DFT results

[r2SCAN+rVV10] BaPt3Zn5 in Cmcm: formation energy from the elements = -0.6 eV atom⁻¹
[HSE06 hybrid DFT] RbCo2O4 in I-4: calculated energy band gap = 2.5 eV